First-principles data

CsNaPH (P3m1, No. 156), (112̄0) face, film thickness 20.3 Å; HSE; z_max − z_min of the slab's atomic positions 18.71 angstrom; shortest nearest-neighbor distance 1.438 angstrom